Computed values

At the rev-vdW-DF2//r2SCAN+rVV10 level, the reaction OH* + BuSH → SBu* + H2O (BuSH = butanethiol) on OH-terminated amorphous InGaZnO<sub>4</sub> (6.9 OH nm⁻²) (in-plane cell area 1.16 nm²) (remark: r2SCAN+rVV10 missed its lab check on barriers; one patch of a glass that a learned potential made; the slab has a lower form) shows an activation barrier from the adsorbed state of 0.30 eV and a saddle-point energy relative to the isolated reactants of -0.54 eV.